2D heterostructure Mo<sub>x</sub>W<sub>1−x</sub>Te<sub>2</sub> (x = 0.75)/PtSSe by r2SCAN+rVV10 with HSE06 band edges -> band offset CBM(top layer) − CBM(bottom layer) 0.202 eV
2D heterostructure WSe<sub>2</sub>/MoS<sub>2</sub> by r2SCAN+rVV10 with HSE06 band edges -> band offset CBM(top layer) − CBM(bottom layer) 0.639 eV
2D heterostructure PtO<sub>2</sub>/HfSe<sub>3</sub> by r2SCAN+rVV10 with HSE06 band edges -> band offset CBM(top layer) − CBM(bottom layer) 0.0163 eV
2D heterostructure ZrNBr/PbI<sub>2</sub> by r2SCAN+rVV10 with HSE06 band edges -> band offset CBM(top layer) − CBM(bottom layer) -0.180 eV
2D heterostructure Mg(OH)<sub>2</sub>/SnSb<sub>2</sub>Te<sub>4</sub> by r2SCAN+rVV10 with HSE06 band edges -> band offset CBM(top layer) − CBM(bottom layer) 3.37 eV
2D heterostructure InOBr/PdSe<sub>2</sub> by r2SCAN+rVV10 with HSE06 band edges -> band offset CBM(top layer) − CBM(bottom layer) -0.605 eV
BN on SnSe by r2SCAN+rVV10 with HSE06 band edges -> band offset CBM(top layer) − CBM(bottom layer) 2.04 eV
MgI2 on WTe2 by r2SCAN+rVV10 with HSE06 band edges -> band offset CBM(top layer) − CBM(bottom layer) 1.04 eV
2D heterostructure SnSe/MoS<sub>2</sub> by r2SCAN+rVV10 with HSE06 band edges -> band offset CBM(top layer) − CBM(bottom layer) 0.809 eV